Calculated properties

SnPbSTe (R3m)
functional: MACE-MPA-0 (machine-learned potential)
frequency of the lowest Γ-point optical mode (negative values denote imaginary frequencies): 42.91 cm⁻¹

AuAgHg₂ (Fm3̄m)
functional: DFT (PBE)
frequency of the lowest Γ-point optical mode (negative values denote imaginary frequencies): 62.48 cm⁻¹

Zr3TaC4 (R-3m)
functional: PET-OMat-S (machine-learned potential)
frequency of the lowest Γ-point optical mode (negative values denote imaginary frequencies): 100.5 cm⁻¹

boron arsenide (P6₃/mmc), (0001) biaxial strain, ε∥ = +3%, ε⊥ = 0
functional: rev-vdW-DF2
frequency of the lowest Γ-point optical mode (negative values denote imaginary frequencies): 26.21 cm⁻¹

Fe₄CoPd (Pm)
functional: EAM (force field)
remark: doubtful: it relaxed to a cell whose proportions differ from the given one's by over 8%
frequency of the lowest Γ-point optical mode (negative values denote imaginary frequencies): 86.74 cm⁻¹

FeMn₂ (P3̄m1)
functional: DFT (PBE)
remark: doubtful
frequency of the lowest Γ-point optical mode (negative values denote imaginary frequencies): 128.5 cm⁻¹

wurtzite aluminum nitride, uniaxial [0001] strain of +1.6%, laterally clamped
functional: DFT (PBE)
frequency of the lowest Γ-point optical mode (negative values denote imaginary frequencies): 232.2 cm⁻¹

Ga₅AlN₆ (P3m1)
functional: DFT (PBE)
frequency of the lowest Γ-point optical mode (negative values denote imaginary frequencies): 77.65 cm⁻¹
mean clamped-ion dielectric constant: 5.721
isotropically averaged refractive index n(λ → ∞): 2.392